Calculations on a parallel bilayer of WS2 midway between AbA BcB and AbA CaC stacking (under a vertical pressure of 2 GPa, sites lettered from the bottom, anions in capitals) with optB86b-vdW (remark: not checked against measurements; sensitive to the choice of valence shells) yield an energy (enthalpy) relative to AbA BcB stacking of 26.12 meV per unit cell and an interlayer spacing between the facing atomic planes of 2.969 Å.

With optB86b-vdW, we obtain for an R-type MoSe$_{2}$ homobilayer with AbA AbA stacking (out-of-plane pressure of 2 GPa, stacking labeled bottom to top, anions in uppercase) (remark: not checked against measurements; sensitive to the choice of valence shells) an energy (enthalpy) relative to AbA BcB stacking of 145.36 meV per unit cell and an interlayer spacing between the facing atomic planes of 3.552 Å.